First-principles data

compound & system & theory & remark & base-10 logarithm of the equilibrium fractional coverage of the intact adsorbate at 250 °C, without reactions \\
\hline
amorphous Si3N4 with 4.3 NH2 and 4.3 NH per nm² & tricarbonyl(trimethylenemethane)ruthenium adsorbed on a full inhibitor layer of pivalic acid (bound by tBuCOOH + NH2* → C5H9O2* + NH3; 3.4 per nm²), less one molecule per cell,, 1.16 nm² cell, gas at 10 Pa & transition-state theory on HSE06-D3(BJ)//r²SCAN+rVV10 & not checked against measurements; one patch of a glass that a learned potential made; the slab has a lower form; with estimated vibrations & -7.5 \\
amorphous Al2O3 with 7.2 F per nm² & HfCl4 adsorbed, 1.11 nm² cell, gas at 10 Pa & transition-state theory on r²SCAN+rVV10 & not checked against measurements; includes a rearrangement of the surface; one patch of a glass that a learned potential made; the slab has a lower form & -0.1 \\